Calculated properties

Task: estimate the GGA-PBE result for magnesium germanium nitride (MgGeN2) in P3m1 (+1% biaxial strain parallel to (0001)).
Answer: strain energy 1.933 meV atom⁻¹ and average in-plane stress (σ_xx + σ_yy)/2 (tensile > 0) 2.849 GPa

Q: What does GGA-PBEsol give for TiSiO4 in Cmmm (-2% biaxial strain in the (001) plane)?
A: The strain energy is 11.45 meV atom⁻¹ and the average in-plane stress (σ_xx + σ_yy)/2 (tensile > 0) is -9.882 GPa.

Task: estimate the RPBE result for ordered ZnS0.5Se0.5 in P3m1 (+1.5% biaxial strain parallel to (0001)).
Answer: strain energy 3.580 meV atom⁻¹ and average in-plane stress (σ_xx + σ_yy)/2 (tensile > 0) 1.697 GPa

Q: What does GGA-PBE give for CNNaO in R3m (+0.8% strain applied along the [0001] axis)?
A: The strain energy is -0.021 meV atom⁻¹ and the uniaxial stress σ (positive in tension) is 0.591 GPa.